Calculated properties

Task: estimate the LDA result for KClF₂ (R3̄m) (remark: doubtful).
Answer: hole mass (harmonic mean over directions) 3.173 m_e

Q: What does GGA-PBEsol give for SrLaAuSTe2 (Cmcm)?
A: The hole mass (harmonic mean over directions) is 0.268 m_e, the shear modulus (Hill average) is 27.75 GPa, the Young's modulus (Hill average) is 70.18 GPa, the Poisson's ratio (Hill average) is 0.265 and the longitudinal speed of sound in a polycrystal is 3.507 km/s.

Q: What does GGA-PBEsol give for KLi₆PO₆ (R3̄m)?
A: The hole mass (harmonic mean over directions) is 1.713 m_e, the shear modulus (Hill average) is 67.87 GPa, the Young's modulus (Hill average) is 167.8 GPa, the elastic constant C11 is 194.8 GPa and the elastic constant C12 is 69.22 GPa.

Task: estimate the r2SCAN+D3(BJ)+SOC result for ordered Cd₀.₅Hg₀.₂₅Zn₀.₂₅Te₀.₇₅S₀.₂₅ (Pmm2).
Answer: hole mass (harmonic mean over directions) 0.129 m_e

Q: What does HLE17 give for ScBiSbInO₆ (R3)?
A: The hole mass (harmonic mean over directions) is 3.330 m_e.

Task: estimate the r²SCAN result for CsYLuF₇ (Amm2) (remark: doubtful).
Answer: hole mass (harmonic mean over directions) 6.600 m_e

Q: What does r²SCAN give for CdTiTeO₆ (P312) (remark: doubtful)?
A: The hole mass (harmonic mean over directions) is 2.078 m_e.

Task: estimate the LDA+SOC result for ordered NaMg₀.₅Zn₀.₅As (P4̄m2).
Answer: hole mass (harmonic mean over directions) 0.104 m_e